1. akimotoite (magnesium metasilicate), Si on the Mg site: r²SCAN with HSE06 band edges emission width at 300 K (hole capture at charge +1) 1.02 eV